Simulation summary

Hf$_{3}$ZrS$_{2}$Se$_{6}$ [Pm], ultrathin sheet, thickness of 2 layers by rVV10 -> electron affinity 5.23 eV
Pt-Sn compound PtSn$_{4}$ [P4/nbm] by r2SCAN -> lattice constant a 6.510 Å, lattice constant c 5.670 Å, density 9.257 g/cm³, mean distance to the nearest neighbour 2.814 Å, shortest distance between two atoms 2.814 Å
hexagonal tantalum diboride, Ca dopant on a Ta site (Ca$_\text{Ta}$), 1 out of 24 by HISS -> density of states within about 0.4 eV of the Fermi level 0.235 states/eV per atom
InCrS$_{3}$ (indium chromium sulfide) [Cmc2$_{1}$], ultrathin sheet, thickness of 2 layers by HSE12s -> electron affinity 4.74 eV
Ba$_{2}$YPd$_{3}$Sb$_{4}$ (barium yttrium palladium antimonide) [C222], Ag dopant on a Pd site (Ag$_\text{Pd}$) (4-fold site), 1 out of 9 by HISS -> density of states within about 0.4 eV of the Fermi level 0.220 states/eV per atom
Sc-Mn-Zn-Cd compound Sc$_{2}$Mn$_{3}$Zn$_{3}$Cd [Cm] by SevenNet-0 (machine-learned potential) (remark: doubtful: the cell and its end members may not have kept one structure) -> energy of mixing from Sc2Mn3Zn4 and Sc2Mn3Cd4 in the Fmmm structure 9.296 meV/atom
MgZnS$_{2}$ (magnesium zinc sulfide) [P$\bar{4}$m2], neutral interstitial He atom (He$_\text{i}$), biaxially strained by +1.5% in the (001) plane, cell of 32 atoms by optB86b-vdW -> calculated widest gap near the Fermi level 2.579 eV, calculated gap between filled and empty levels 2.579 eV
Ba-Au-Ni-Sn compound BaAuNiSn$_{2}$, thin film exposing the (100) face, approximately 9 Å thick, indexed in the ordered unit cell, with In on the outermost Sn sites by r2SCAN -> density of states within about 0.2 eV of the Fermi level 0.575 states/eV per atom
germanium selenide [R$\bar{3}$m], ultrathin sheet, thickness of 3 layers by MVS -> mean electron mass 0.33 electron masses
Ca-Y-Al compound CaY$_{2}$Al$_{9}$ [R$\bar{3}$m] by PBEsol -> density of states within about 0.4 eV of the Fermi level 0.458 states/eV per atom
Mo-Ir-Al compound MoIr$_{3}$Al$_{2}$ [P4/mmm], (110) surface, 12.2 Å thick film by HSE06 -> work function 4.77 eV
NiWO4 [P2/c], P substituting for Ni, 1 in 4 by r2SCAN (remark: not the ground state) -> calculated gap between filled and empty levels 0.196 eV
RbMo3S3 [P63/m], Mn substituting for Mo, 16.7% Mn by optB88-vdW -> net spin moment of the cell 1 μB, largest spin moment on one atom 1.337 μB
PbCdSn2Se4 [C2/m] by MS-PBEl -> volume 27.1 Å³ per atom
θ-aluminum oxide [C2/m], Re dopant on an Al site (Re$_\text{Al}$) (4-fold site), 1 out of 12 by WC -> net spin moment of the cell 2 μB, largest spin moment on one atom 1.483 μB
HfTi$_{2}$VSe$_{8}$ (hafnium titanium vanadium selenide) [P2/m], ultrathin sheet, thickness of 2 layers by rVV10 -> cleavage energy 0.46 J/m²